First-principles data

r²SCAN predicts that PdSc2Ge3 [Cm, no. 8] has an elastic constant C46 of -21.2 GPa.
r²SCAN gives cubic perovskite barium zirconate an elastic constant C11 of 319 GPa, an elastic constant C12 of 85.6 GPa and an elastic constant C44 of 91.0 GPa.